When a 2-atom Zn cluster on Ru(0001), with a full layer of H in fcc hollows (lowest heaped or upright form) is calculated with r²SCAN+rVV10, the shortest Zn-Zn distance within the cluster is 2.41 Å, the shortest distance to a surface H atom is 1.95 Å, the net Bader charge on the cluster is 0.60 e, the net Hirshfeld spin moment on the cluster is 0.0 μB and the adhesion energy against the free cluster frozen in this shape (positive if bound) is 1.70 eV. We ran DFT-PBEsol on zinc cluster containing 3 atoms, supported on rhodium(111) (most stable three-dimensional or standing geometry) and found that its shortest Zn-Zn distance within the cluster is 2.48 Å, its shortest distance to a surface Rh atom is 2.46 Å, its net Bader charge on the cluster is 0.62 e, its net Hirshfeld spin moment on the cluster is 0.0 μB and its adhesion energy against the free cluster frozen in this shape (positive if bound) is 4.47 eV. We ran r²SCAN+rVV10 on a 6-atom Zn cluster on TiN(111) terminated by a complete O layer at the positions of the next N layer (energetically preferred flat adsorption geometry) (remark: an idealized termination) and found that its shortest Zn-Zn distance within the cluster is 2.46 Å, its shortest distance to a surface O atom is 2.16 Å, its net Bader charge on the cluster is 1.76 e, its net Hirshfeld spin moment on the cluster is 0.0 μB and its adhesion energy against the free cluster frozen in this shape (positive if bound) is 5.49 eV. We ran r²SCAN+rVV10 on zinc cluster containing 5 atoms, supported on copper(100) (energetically preferred flat adsorption geometry) and found that its shortest Zn-Zn distance within the cluster is 2.54 Å, its shortest distance to a surface Cu atom is 2.43 Å, its net Bader charge on the cluster is 0.57 e, its net Hirshfeld spin moment on the cluster is 0.0 μB and its adhesion energy against the free cluster frozen in this shape (positive if bound) is 8.77 eV.